First-principles data

Q: What does DFT (PBEsol) give for Na2Mg2SbAs [Pccm, No. 49] (2 + 2 superlattice) (remark: doubtful)?
A: The directionally averaged hole effective mass (harmonic mean) is 0.250 m_e.

Q: What does DFT (PBE) give for PtRuNi2Si4 [Pm, No. 6]?
A: The volume per atom is 13.4 A^3/atom.

Q: What does DFT (LDA) give for Zn2SeS [P3m1, No. 156] (2 + 2 superlattice)?
A: The electron effective mass is 0.13 m_e.

Q: What does DFT (LDA) give for InAlPSb [Pmm2, No. 25] (remark: doubtful: the gap is so narrow that the bands may be crossed or inverted)?
A: The theoretical Eg is 0.06 eV.